DFT results

## dangling bond on a Si atom bonded to three O, with S added, near the interface of SiO2 on Si(110), a-SiO2 side of interface 2, d = 4.3 Å
r2SCAN meta-GGA results
remark: one site in one model; shallow levels aren't counted; a lower structure may be missing
stable charge with the Fermi level at the VBM of Si: 0.00 e
stable charge with the Fermi level at the CBM of Si: -1 e